First-principles data

According to r2SCAN shifted to the HSE06 gap, tetragonal LiEu(SO4)2 (P-4n2) has a refractive index at 589 nm (E ⊥ c) of 1.73 and a real part of the refractive index for E ∥ c at 589 nm of 1.62.